First-principles data

crystal & symmetry & case & theory & remark & result & lab value \\
\hline
HfZr3N4 & Pm-3m & - & DFT (PBEsol) & - & bulk resistivity at room temperature 11 μΩ-cm & - \\
As$_2$TeSe$_2$ & C2/m, monoclinic & - & strained cells' levels (r2SCAN, without spin-orbit coupling) & - & deformation potential constant for holes 2.2 eV & - \\
ordered Mg$_3$In$_{0.5}$Ga$_{1.5}$ & P2$_1$/m, monoclinic & - & r2SCAN, from the Fermi surface & - & ⟨ħω_p⟩ 5.92 eV & - \\
LiPbCl$_3$ (lithium lead chloride) & Cmc2$_1$, orthorhombic & - & HSE06+D3 & with a line 91% as strong at 361 cm⁻¹ & frequency ω of the mode with the highest IR intensity at the HSE06 level 168 1/cm & - \\
ZrTe$_2$ (zirconium(IV) telluride) & P$\bar{3}$m1, trigonal & - & r2SCAN meta-GGA & - & net transport spin polarization along the majority-spin direction 0.00 %; minimum plasma energy ħω_p over all directions 1.53 eV; ω$_p$ (maximum over directions) 2.64 eV; ρ$_{0λ}$ 47.8 10⁻¹⁶ Ω m²; best-axis ρλ product 38.2 10⁻¹⁶ Ω m²; resistivity scaling figure of merit ρ$_0$ × λ (worst axis) 96.3 10⁻¹⁶ Ω m² & - \\
ordered Cd$_{0.5}$Zn$_{0.5}$GeP$_2$ & I$\bar{4}$, tetragonal & - & AMSET without the carriers' screening of phonons (r2SCAN's bands fitted to HSE06's, with spin-orbit coupling) & - & AMSET hole drift mobility at T = 600 K 88 cm²/Vs; maximum p-type power factor at 600 K from AMSET 51.1 μW/(cm K²); AMSET-predicted Seebeck coefficient α at n$_h$ = 10¹⁹ cm⁻³ and T = 600 K 425 uV/K; maximum p-type thermoelectric figure of merit at 600 K (assumed κ$_L$) 1.34; hole drift mobility along the second-best axis at T = 600 K from AMSET 82 cm²/Vs; Fröhlich scattering rate for holes in the pristine material at 600 K 33.8 per ps & - \\
Ca$_5$Au$_2$N$_4$ (calcium gold nitride) & P4/ncc, tetragonal & - & r2SCAN meta-GGA & - & mean atomic volume 19 Å3/atom & - \\
ordered GaSb$_{0.75}$P$_{0.25}$ & P$\bar{4}$3m, cubic & - & r2SCAN+rVV10 & - & incompressibility 62 GPa & - \\
Sc$_2$BiAs (scandium bismuth arsenide) & R$\bar{3}$m, rhombohedral & - & r2SCAN+rVV10, for the best-conducting or the mean polarisation & above a zero of ε1 at 0.53 eV that is too damped to count & ħω_p of the lowest plasmon (most conductive polarisation or polarisation average) 16.22 eV & - \\
Y$_6$CN$_2$ & C2/m, monoclinic & - & r2SCAN meta-GGA & - & electron-phonon-coupling-weighted log-average phonon energy 22.7 meV; r2SCAN product λ⟨ω²⟩ of EPC constant and mean square phonon frequency 271 meV² & - \\
ordered Ga$_{0.5}$Al$_{0.5}$N & P3m1, trigonal & (10$\bar{1}$0)-oriented surface & r2SCAN meta-GGA & - & surface energy γ 2.1 J m⁻² & - \\
BaTi4O9 & Pmmn & - & r2SCAN, without spin-orbit coupling, over all directions & - & electron effective mass m* 2.39 m₀ & - \\
CaFe3Si4O12 & P21 & - & r2SCAN+U & - & incompressibility 108 GPa & - \\
Zn4V2O9 & P21 & - & r2SCAN+U & - & magnetic moment 0.0 μ_B/atom & - \\
chalcopyrite zinc silicon diarsenide & - & - & r2SCAN meta-GGA & - & aa component of the lattice thermal conductivity tensor at 300 K (BTE with r2SCAN force constants) 22.56 W/(m K); κ$_L$ along b at 300 K (r2SCAN, phonon BTE) 22.56 W/(m K); phonon thermal conductivity along the c axis at 300 K from r2SCAN Boltzmann transport calculations 20.80 W/(m K); Λ$_{50}$ at 300 K (phonon BTE, r2SCAN) 254.0 nm; mean κ$_{lat}$ at 300 K with no phonon–isotope scattering (r2SCAN phonon BTE) 22.85 W/(m K); τ$_{4ph}$⁻¹/τ$_{tot}$⁻¹ for heat-carrying modes (r2SCAN-BTE, T = 300 K) 9.5 % & thermal conductivity 0.14 W/(cm K) (300 K), thermal conductivity 14 W/(m K) (298 K) \\
ordered Mg$_{0.5}$Hg$_{0.5}$Sn$_{0.5}$Si$_{0.5}$P$_2$ & I$\bar{4}$, tetragonal & - & r2SCANh, of the electrons alone, at long wavelengths & - & double refraction 0.065; refractive index n 3.070 & - \\
Mg$_3$IrO$_6$ (magnesium iridium oxide) & R$\bar{3}$, rhombohedral & (01$\bar{1}$2)-oriented surface & r2SCAN meta-GGA & - & surface energy γ 1.2 J m⁻² & - \\
CuGaAl$_4$Se$_8$ (copper gallium aluminum selenide) & P$\bar{4}$2m, tetragonal & - & r2SCAN meta-GGA & - & formation energy per atom -0.9 eV per atom & - \\
PrAg2Si2 & I4/mmm & - & linear response in r2SCAN & - & λ$_{ep}$ (r2SCAN, with any SOC correction) 0.24 & - \\
Hf$_3$Co$_4$Si$_4$ (hafnium cobalt silicide) & Immm, orthorhombic & - & r2SCAN, quasi-harmonic to first order & - & direction-averaged linear expansion coefficient α$_L$(300 K) computed with the r2SCAN functional 8.0 10⁻⁶/K; average linear thermal expansion coefficient from 300 to 1000 K calculated with r2SCAN 8.6 10⁻⁶/K; average Grüneisen parameter at 300 K (r2SCAN) 1.56; isochoric temperature derivative of pressure at 300 K from r2SCAN 4.20 MPa/K & - \\
BiTi$_8$O$_7$ (bismuth titanium oxide) & Cmmm, orthorhombic & - & r2SCAN meta-GGA & - & theoretical density 5.89 g cm⁻³; energy relative to the most stable decomposition products 28 meV/atom; cohesive energy (E$_{coh}$) 6.18 eV per atom; Fermi-level density of states 0.43 per eV per atom & - \\
η-TiNi$_3$ & P6$_3$/mmc, hexagonal & - & r2SCAN meta-GGA & - & magnetic moment 0.0 μ_B/atom & - \\
ordered Hf$_{0.5}$Zr$_{0.5}$O$_2$ & P$\bar{1}$, triclinic & (111)-oriented surface & r2SCAN meta-GGA & - & surface energy γ 1.2 J m⁻² & - \\
MgNi2F6 & P42/mnm & - & r2SCAN+U & - & highest magnetic moment on any atom 1.75 μB; J$_s$ 0.00 T; E(lowest non-FM order) − E(FM) -8 meV per magnetic atom & - \\